{"compound": "LiAg₂Bi₃Se₆", "space_group": "C2/m, no. 12", "method": "r2SCAN+rVV10", "principal EFG component V_zz at the Li site [×10²¹ V/m²]": -0.021, "Li quadrupolar asymmetry parameter η_Q": 0.80, "Li quadrupolar coupling constant C_Q (absolute value) [MHz]": 0.020, "highest nuclear quadrupole resonance frequency of lithium [MHz]": 0.011, "principal EFG component V_zz at the Ag site [×10²¹ V/m²]": 1.35, "Ag quadrupolar asymmetry parameter η_Q": 0.34}
{"compound": "FeCoNiIr", "space_group": "Pmmm, no. 47", "method": "r2SCAN", "perceptual lightness L*": 85, "CIELAB red-green coordinate a*": 0.00, "b* coordinate in CIELAB colour space": 4, "chroma (C*_ab)": 4}
{"compound": "Y₂ScSnC", "space_group": "P4/mmm, no. 123", "method": "r2SCAN", "G [GPa]": 72.3, "Young's modulus of elasticity [GPa]": 172, "Poisson ratio (ν)": 0.19, "density ρ [g cm⁻³]": 5.39, "bulk modulus B [GPa]": 92.4, "universal anisotropy": 0.09}
{"compound": "Sc₂Nb₄Sn₃C₃", "space_group": "C2/c, no. 15", "method": "r2SCAN", "per-atom electron population of the occupied Sc(3d) states": 1.9, "barycentre of the filled part of the Sc 3d band referenced to the Fermi energy [eV]": -2.69, "per-atom electron population of the occupied Nb(4d) states": 4.1, "barycentre of the filled part of the Nb 4d band referenced to the Fermi energy [eV]": -3.15, "per-atom electron population of the occupied Sn(5s) states": 1.4, "barycentre of the filled part of the Sn 5s band referenced to the Fermi energy [eV]": -7.82}